The band of the Cu-S stretch of S bonded to C and two Cu (mixed with the skeletal bend at S bonded to C and two Cu; skeletal bend at CH2 bonded to C and S; one mode per cell) at the reacting site after the step EtSH → SEt* + H* (EtSH dissociates at a bond to H) on bare copper (111) substrate (0.9 nm² cell) was studied in GGA-PBEsol (remark: such values missed their lab check in r2SCAN+rVV10; the product may have lower forms), where its harmonic wavenumber equals 350 cm-1.
dissociative ionization of gaseous Ni(O2CH)2 to Ni(O2CH)⁺ + O2CH + 2e⁻ by electron impact was studied in PBE0-D3(BJ)//ωB97X-D3(BJ) (remark: not checked against measurements; a ground state's spin is unsure), where its thermochemical threshold energy at 0 K equals 12.31 eV.
SiH2Cl2 adsorbed on the (0001) face of β-Si3N4 carrying 6.0 × 10¹⁴ cm⁻² NH2 and 6.0 × 10¹⁴ cm⁻² NH (coverage 0.67 per nm², intact) was studied in r²SCAN+rVV10, where its deformation energy of the surface equals 0.05 eV, its deformation energy of the adsorbate equals 0.05 eV, its interaction energy of the deformed adsorbate and surface equals -0.67 eV, its nonlocal dispersion term of the adsorption energy equals -0.31 eV, its zero-point energy change on adsorption equals 0.04 eV and its highest harmonic wavenumber of the adsorbate equals 2387 cm-1.
Within LAK on r²SCAN geometries, the 24 In atoms in amorphous InGaZnO4 (defect-free, quenched sample 8) (remark: such values missed their lab check, which had only other elements; a learned potential made the glass) is found to have a mean size of the quadrupole coupling C_Q of ¹¹⁵In (over all) of 226 MHz, a mean size of the quadrupole coupling C_Q of ¹¹⁵In (over the 8 bonded to 5 O) of 271 MHz and a mean size of the quadrupole coupling C_Q of ¹¹⁵In (over the 15 bonded to 6 O) of 195 MHz.
Mo_{In} in bixbyite In2O3 (Ia-3) (C2-symmetric In site, charge +3, no free-carrier scattering, 1e20 defects/cm³) was studied in r²SCAN + T-matrix and Boltzmann transport (remark: this method missed its lab check on dopants that give free carriers), where its lattice thermal conductivity at 300 K (with only the defect's mass change) equals 13.4 W/(m K).
Within ωB97X-D3(BJ), gaseous ScCl3(NH3) (name: amminetrichloroscandium) is found to have a Sc-Cl distance (center to ligand) of 2.297 Å, a Sc-N distance of 2.256 Å, a Cl-Sc-Cl angle of 118 degrees, a smallest Cl-Sc-N angle of 97 degrees and a largest Cl-Sc-N angle of 98 degrees.
Within ωB97M-V/SMD//B3LYP-D4, the aqueous cleavage of the Si-Ge bond of Si(OSiH3)2(GeH3)-GeH3 (a cluster model of SiGe under its native oxide) by F⁻ (3 further explicit waters, etchant at 1 mol/L, associative path) (remark: this method missed its lab check; the change with temperature is unreliable; rough, as its top isn't a saddle; ωB97M-V's barriers for Ge and SiGe are far above those from measured etch rates) is found to have a Gibbs energy barrier at 80 °C (largest rise from the reactants or any minimum reached first) of 53.8 kJ/mol and a log10 of the Eyring rate per bond in s⁻¹ (80 °C, 1 mol/L of etchant) of 4.9.
interstitial B in a Ti3AlC(001)/m-HfO2(001)/Ti3AlC(001) stack (in the electrode's outer plane at interface 1, 7.5×10¹³ per cm²) was studied in GGA-PBEsol (remark: one site in one model), where its Bader charge of the B atom equals -2.40 e.
Within HSE, the [1-10] asymmetric tilt Σ3 (441)/(225) GB of Si (diamond structure) (remark: from thin grains and few k-points, so it can be tenths of an eV off; the two grains' band edges are offset, which narrows the gap) is found to have a calculated band gap of 0.00 eV.
Within ωB97M-V/SMD//B3LYP-D4 with 12 explicit outer waters and a learned potential's vibrations, the aqueous conversion of [In(OH)(H2O)5]²⁺ (octahedral, singlet) to [In(OH)(H2O)6]²⁺ (pentagonal bipyramidal, singlet) (balanced by liquid water) (remark: not checked against measurements; unsure by about 10 kJ/mol) is found to have a standard Gibbs energy change at 25 °C of 24.0 kJ/mol.
the gas-phase dissociative electron attachment e⁻ + AgS → Ag + S⁻ was studied in r²SCAN-D4//ωB97X-D3(BJ) (remark: not checked against measurements), where its thermochemical threshold energy at 0 K equals 0.31 eV.
the gas-phase dissociative electron attachment e⁻ + Te(CF3) → Te + CF3⁻ was studied in ωB97M-V//ωB97X-D3(BJ) (remark: not checked against measurements), where its thermochemical threshold energy at 0 K equals 0.37 eV.
Within r²SCAN+rVV10, an isolated GaN(0001) slab of 3 cation planes built from the P6_3mc wurtzite phase (2×2 cell, with 1 × (N³⁻ added on the positive face and N³⁻ taken off on the negative face) per 35 Å² cell) (remark: not checked against measurements; unsure, as the film's gap is nearly or fully closed in r2SCAN+rVV10; rough, as the bare film leaves this phase) is found to have an energy change from the bare film (per pair of charges put on the faces, negative if favorable) of 3.782 eV.
V3PN (Cmcm) (r2SCAN structure, axes a < c < b) was studied in HSE06 + Boltzmann transport with a constant relaxation time (remark: the same calculation in r2SCAN missed its lab check on Hall coefficients for a constant mean free path), where its ordinary weak-field Hall coefficient at 295 K (negative if electron-like) (field along a) equals -2.50 ×10⁻¹⁰ m³/C, its ordinary weak-field Hall coefficient at 295 K (negative if electron-like) (field along b) equals -4.45 ×10⁻¹⁰ m³/C, its ordinary weak-field Hall coefficient at 295 K (negative if electron-like) (field along c) equals -5.47 ×10⁻¹⁰ m³/C and its ordinary weak-field Hall coefficient at 295 K (negative if electron-like) (averaged over directions) equals -4.14 ×10⁻¹⁰ m³/C.
Within rev-vdW-DF2, CF3 on Co(0001) is found to have a net Bader charge on the adsorbate of -0.48 e, a work function change on adsorption (one adsorbate per 0.85 nm²) of 0.49 eV and a highest harmonic wavenumber of the adsorbate of 962 cm-1.
Within detailed balance with unit sticking on r²SCAN+rVV10//rev-vdW-DF2, AlFI2 adspecies on the Al termination of Al3Ti(110) (remark: the same calculation in rev-vdW-DF2 missed its lab check on binding energies) is found to have a log10 of the desorption rate constant in s⁻¹ (200 °C) of -8.8, a log10 of the desorption rate constant in s⁻¹ (300 °C) of -4.3 and a log10 of the desorption rate constant in s⁻¹ (400 °C) of -1.1.